First-principles data

monoclinic Hf0.5Zr0.5O2 of space group P21/c doped with Al (12.5% of cation sites) and Si (6.25% of cation sites), compensated by vacancies on 3.12% of O sites, σ = 0, single SQS configuration, Hf13Zr13Al4Si2O62; HSE (remark: not checked against measurements); calculated bandgap (counting any defect levels): 5.51 eV
a-SiC:H (42 at.% H, Si40C44H60), reaction Si-H + HCl → Si-Cl + H2 of one molecule with one Si-H bond, one site selected for low TS energy, d(Si–H) = 1.49 Å, attacked Si with 1 H and 3 C neighbors, leaving H with 1 Si; r2SCAN+rVV10 (remark: this method missed its lab check on reaction energies; the glass is a bond-switching model); final-state energy relative to the free reactant molecule and pristine glass (by-product in the gas phase, negative if exoergic): -0.87 eV
InGaZnO4 (amorphous, low density, 5.24 g/cm³), Zn atom (bonded to 4 O; 2.44 Å from the defect) at interstitial H (charge -1; as a hydroxyl; nearest metals Zn at 2.4 Å, Ga at 2.6 Å, In at 2.6 Å, In at 2.7 Å and Ga at 2.9 Å); r²SCAN (remark: such values missed their lab check; a learned potential made the glass; metals trap two of the electrons, and in HSE06 such forms are almost never as stable as charge +1); ⁶⁷Zn NMR quadrupolar coupling parameter C_Q: 12.6 MHz; asymmetry parameter of the nuclear quadrupole interaction: 0.81
amorphous Si3N4 with 4.3 NH2 and 4.3 NH per nm², (ethylcyclopentadienyl)(pyrrolyl)ruthenium adsorbed on a full inhibitor layer of acetic acid (bound by AcOH + NH2* → C2H3O2* + NH3; 4.3 per nm²), less one molecule per cell,, 1.16 nm² cell; rev-vdW-DF2//r2SCAN+rVV10 (remark: not checked against measurements; one patch of a glass that a learned potential made; the slab has a lower form); E_ads of the molecule (negative = bound): -0.90 eV
a-SiO2 (4.1 OH/nm²), reaction O-H* + SiH2(NEt2)2 → O-SiH(NEt2)2* + H2 (first ligand exchange), lateral cell size 1.45 nm²; transition-state theory on HSE06-D3(BJ)//r2SCAN+rVV10 with a ωB97M-V cluster correction (remark: r2SCAN+rVV10 missed its lab check on barriers; one patch of a glass that a learned potential made); lg(k/s⁻¹) for passage over the barrier from the adsorbed state at 100 °C: -7.1; lg(k/s⁻¹) for passage over the barrier from the adsorbed state at 200 °C: -3.0; lg(k/s⁻¹) for passage over the barrier from the adsorbed state at 300 °C: -0.4; lg(k/s⁻¹) for passage over the barrier from the adsorbed state at 400 °C: 1.5
CuAl2 (I4/mcm), off-center Ar on Cu's site; r2SCAN + defect scattering theory (remark: not checked against measurements; a host atom left its site as it relaxed); Δρ0,avg/c in the dilute limit: 14.1 μΩ cm per at.%; dρ_0,a/dc (c → 0): 14.8 μΩ cm per at.%; Δρ0,c per at.% in the dilute limit: 12.7 μΩ cm per at.%
amorphous indium gallium zinc oxide with an atomic ratio of In:Ga:Zn = 3:2:1, Zn atom (bonded to 4 O; 3.81 Å from the defect) at an O vacancy holding two H (charge 0; as two H on metals; the missing O was bonded to 2 In and 1 Zn; nearest metals In at 2.0 Å, Zn at 2.3 Å, In at 2.4 Å, Ga at 2.8 Å and Ga at 3.4 Å); HSE06 on r2SCAN geometries (remark: such values missed their lab check; a learned potential made the glass); ⁶⁷Zn NMR quadrupolar coupling parameter C_Q: 33.7 MHz
amorphous In-Ga-Zn oxide (In:Ga:Zn = 1:3:6), O atom (bonded to 1 Ga and 2 Zn; 2.52 Å from the defect) at interstitial H (charge -1; as H on metal; nearest metals Zn at 1.6 Å, Zn at 1.7 Å, Ga at 2.3 Å, Zn at 2.9 Å and Zn at 3.0 Å); HSE06 on r2SCAN geometries (remark: such values missed their lab check; a learned potential made the glass; usually not the lowest form at this charge); electric quadrupole coupling constant C_Q of the O-17 nucleus: 5.24 MHz
gaseous WO2Cl2, name: dichlorodioxotungsten; ωB97M-V//ωB97X-D3(BJ) (remark: not checked against measurements); vertical ionization potential: 11.79 eV; adiabatic ionization potential: 11.48 eV; VEA: 1.69 eV; adiabatic electron affinity Eea: 2.31 eV; vertical electron detachment energy of the anion: 3.02 eV
amorphous indium gallium zinc oxide with an atomic ratio of In:Ga:Zn = 10:1:1, In atom (with a share of the trapped electrons; neighbours O at 2.12, 2.14, 2.15 and 2.21 Å; nearest metal In at 2.90 Å; 1.83 Å from the defect) at an O vacancy (charge 0; the missing O was bonded to 2 In and 1 Ga; nearest metals In at 1.7 Å, In at 1.8 Å, Ga at 2.2 Å, In at 3.6 Å and Zn at 3.8 Å); r²SCAN (remark: a learned potential made the glass; it may ionize in a larger cell); increase in s-electron count within the atomic sphere relative to the same atom without the defect: 0.07
H–Si(111) (one Si–H bond per top-layer atom), Hf atom (in C9H24HfN3; bonded to 3 N, and to Si of the surface) of the adsorbed product of the step Si-H* + Hf(NEtMe)4 → Si-Hf(NEtMe)3* + HNEtMe, at a coverage of 0.87/nm²; PBEsol ΔSCF on r2SCAN+rVV10 geometries (remark: not checked against measurements; the product may have lower forms; less sure for a transition metal in a compound); Hf 4f7/2 core-level shift with respect to Hf bound to 4 N in gas-phase TEMAH: 0.18 eV
clean tungsten (110) surface, dichlorobis(cyclopentadienyl)hafnium adsorbed on a full inhibitor layer of acetic acid (bound by AcOH → C2H3O2* + ½ H2; 7.4 per nm²), less one molecule per cell,, in-plane cell area 1.48 nm², pressure of the gas 10 Pa; transition-state theory on rev-vdW-DF2//r2SCAN+rVV10 (remark: not checked against measurements; its electronic state is in doubt; with estimated vibrations); log10(equilibrium coverage) of the molecularly adsorbed species at 250 °C, as a fraction of sites and with reactions neglected: -11.0
gas-phase reaction LaCp3(NH2Me) → LaCp3 + MeNH2; a collision-limit estimate on ωB97M-V//PBE0-D3(BJ) (remark: not checked against measurements); log10(k∞,max/s⁻¹) at 200 °C: 8.2; log10(k∞,max/s⁻¹) at 300 °C: 9.9; log10(k∞,max/s⁻¹) at 400 °C: 11.0
elementary step *MoO2I2 + *BH2 → *MoO2I + *BH2I on the Mo(110) surface; rev-vdW-DF2 (remark: this method missed its lab check; no saddle, and the path may rise further; a reactant or product has no intact minimum); Ea along the proposed path (from separately adsorbed reactants): 1.51 eV
pentatitanium trisilicide (P63/mcm), V_Si; RPBE + dilute-defect thermodynamics (remark: the same calculation in r2SCAN missed its lab check on diffusion in compounds); Arrhenius formation energy at 300 °C at exact stoichiometry: 1.98 eV; E_f^eff (300 °C, 0.2 at.% excess Si): 3.45 eV; E_f^eff (300 °C, 0.2 at.% excess Ti): 1.07 eV
monoclinic (P21/c) ZrO2 with Yb on 18.8% of the cation sites and compensating vacancies on 4.69% of the O sites, stress-free, one quasi-random Zr26Yb6O61 cell; r2SCAN+rVV10 (remark: not checked against measurements; the monoclinic phase is strongly distorted); polycrystalline bulk modulus in the Hill approximation: 153 GPa; arithmetic mean of the Voigt and Reuss shear moduli: 74 GPa
gas-phase reaction Y(OMe)3 → Y(OMe)2 + OMe; r2SCAN-D4//PBE0-D3(BJ) (remark: not checked against measurements); bond dissociation enthalpy at 298 K: 432.5 kJ/mol
a single W adatom on Cu(111) with a quarter monolayer of S; GGA-PBEsol (remark: the same calculation in r2SCAN+rVV10 missed its lab check on metal adatoms; the added element's arrangement is assumed); adsorption energy relative to the free atom (negative = bound): -7.884 eV
hydroxyl-covered monoclinic HfO2(-111) with OH densities of 2.3 nm⁻² (terminal) and 2.3 nm⁻² (bridging), O atom (bonded to C, and to Hf of the surface) of intact adsorbed EtCOOH, at a coverage of 0.76/nm²; r2SCAN+rVV10 (remark: at best metastable, as a reacted form is lower); bond length d(O-C): 1.25 Å; adsorbate–surface O–Hf bond length: 2.19 Å; z coordinate relative to the highest non-hydrogen atom of the slab without adsorbate: 0.4 Å
gaseous MoHCl⁺, rearranged, cation of: chlorohydridomolybdenum; ωB97M-V//ωB97X-D3(BJ); ground-state spin multiplicity (2S + 1): 6
reaction Co(Cp)* + H* → Co* + CpH* on Co(0001); rev-vdW-DF2 (remark: this method puts whole depositions too far uphill); ΔE_rxn (species adsorbed separately): 0.70 eV
an O vacancy in a stack of orthorhombic Hf0.5Zr0.5O2 between TiN(111) electrodes with 5.6 more O per nm², 6.2 Å from the electrode's outer plane at interface 2, in the orthorhombic Hf0.5Zr0.5O2, at a site bonded to 2 Hf + 1 Zr, 6.3×10¹³ per cm²; r²SCAN (remark: one site in one model; not checked against measurements); formation energy at the metal gate Fermi level, chemical potential from O2 molecules: 6.63 eV; E_scav(O), this site → interstitial in the electrode interior (negative = exothermic): 7.76 eV; ΔE(O at this site + existing V_N in electrode → O on the N site), negative if downhill: 1.69 eV; ΔE for O transfer from this site to the nearest interface (negative = exothermic): 2.80 eV
reaction Al(N(CH3)2)(MeCp)* → Al(N(CH3)2)* + (MeCp)* on Al/Sc-terminated Al3Sc(111); optB88-vdW//rev-vdW-DF2 (remark: the same calculation in rev-vdW-DF2 missed its lab check; the surface itself rearranges); activation energy from the adsorbed reactant: 0.30 eV
zinc-blende InAs (F-43m), Ca on In's site, charge -1, no free-carrier scattering; HSE06 (partly with r2SCAN force constants) + T-matrix and Boltzmann transport (remark: the same calculation in r2SCAN missed its lab check on dopants that give free carriers; the defect's scattering is probably a little low); number density of defects degrading the 300 K lattice thermal conductivity by 10%: 4e+18 per cm³; number density of defects degrading the 300 K lattice thermal conductivity by 50%: 8.3e+19 per cm³
sinoite (disilicon dinitride oxide), H_i-F_O complex, charge -2, atom: F with 1 Si at 1.75 Å, part of the defect; r2SCAN ΔSCF (remark: such values missed their lab check, which had only other elements); ΔEB(F 1s) relative to F_O (q = +1): -6.72 eV; initial-state term of ΔEB(F 1s) (reference: F on the O site, defect charge +1): -6.38 eV; core-hole screening contribution to the F 1s binding-energy shift with respect to substitutional F_O with charge +1: -0.34 eV
clean (110)-oriented RuAl surface, surface Al atom (bonded to 6 Ru and 3 Al, and to Cl of the adsorbate; level with the adsorbate-free surface's top heavy atom) beside reacted ClF3 (split into Cl (on Al and Ru), F (on Al and Ru) and 2 × F (on Al)), at a coverage of 1.00/nm²; RPBE ΔSCF on r2SCAN+rVV10 geometries (remark: its lab check passed, but had no case like this; its calibration, in a metal, may not carry over; other products may be lower); Al 2p3/2 XPS peak position on a Fermi-referenced binding-energy scale calibrated with one measured line: 72.34 eV
an adlayer of atomic I on Al/Rh-terminated RhAl(110), 1.01 nm² cell; r2SCAN+rVV10//rev-vdW-DF2 (remark: not checked against measurements); average formation energy per adsorbed species at 1.0 per square nanometre, relative to I2 in the gas phase: -2.23 eV; average formation energy per adsorbed species at 2.0 per square nanometre, relative to I2 in the gas phase: -2.22 eV; average formation energy per adsorbed species at 3.0 per square nanometre, relative to I2 in the gas phase: -2.25 eV; average formation energy per adsorbed species at 4.0 per square nanometre, relative to I2 in the gas phase: -2.30 eV; average formation energy per adsorbed species at 4.9 per square nanometre, relative to I2 in the gas phase: -2.06 eV; average formation energy per adsorbed species at 5.9 per square nanometre, relative to I2 in the gas phase: -1.91 eV
SiO2/Si(111) interface, Si dangling bond (backed by three Si, a centre of the Pb family) near the interface, z = 0.9 Å into Si, with z = 0 at interface 2; HSE (remark: one site in one model; this method failed its lab check); +1/0 trap level above the silicon valence band edge: 0.10 eV; distance of the (+1/0) trap level below EC of Si: 1.03 eV; (+1/0) charge transition level above the VBM of amorphous SiO2: 3.74 eV; thermodynamic transition level (+1/0), energy below the conduction band minimum of amorphous SiO2: 3.73 eV; 0/-1 trap level above the silicon valence band edge: 0.95 eV; distance of the (0/-1) trap level below EC of Si: 0.18 eV
boron nitride (F-43m), Ti_B, q = +1, defect density 1×10²⁰ cm⁻³, without phonon-carrier scattering; HSE06 (partly with r2SCAN force constants) + T-matrix and Boltzmann transport (remark: the same calculation in r2SCAN missed its lab check on dopants that give free carriers; the defect's scattering is probably a little low; from a small supercell, whose images affect the defect strongly); lattice thermal conductivity at 300 K with a boundary scattering length of 20 nm: 56.6 W/m·K; lattice thermal conductivity at 300 K with a boundary scattering length of 100 nm: 133 W/m·K; lattice thermal conductivity at 300 K with a boundary scattering length of 1000 nm: 221 W/m·K
Hf0.5Zr0.5O2 + 3.12 at.% Mg (cation basis), orthorhombic Pbca, antipolar, with 1.56% of O sites empty to balance the dopant charge, +1% biaxial strain relative to the polar phase's (111) plane, lowest-energy orientation for this phase, one Zr16Hf15MgO63 SQS cell; GGA-PBEsol (remark: not checked against measurements); relative energy with respect to the ferroelectric Pca2_1 film: -5.3 meV per formula unit
Al7 B1 N8 (Cm), Ti_B, alloy with an ordered atomic arrangement; r²SCAN; nearest-neighbour Ti–N distance, charge state 0: 1.99 Å; off-center distance of the Ti dopant, charge state 0: 0.24 Å; nearest-neighbour Ti–N distance, charge state -1: 2.12 Å; off-center distance of the Ti dopant, charge state -1: 0.33 Å
conversion of the ring species cyclo[CH2CH2CH2CH2CH]* to cyclo[CH2CH2CH2CHCH]* with release of H* onto Co/Si-terminated CoSi(100); harmonic transition-state theory on r2SCAN+rVV10//rev-vdW-DF2 (remark: the same calculation in rev-vdW-DF2 missed its lab check on barriers; the slab's lower magnetic state isn't used); log10(kf/s⁻¹) at 200 °C: 7.9; log10(kf/s⁻¹) at 300 °C: 8.9; log10(kf/s⁻¹) at 400 °C: 9.5; log10 of the reverse rate constant in s⁻¹ at 300 °C, per site at unit coverages: 7.9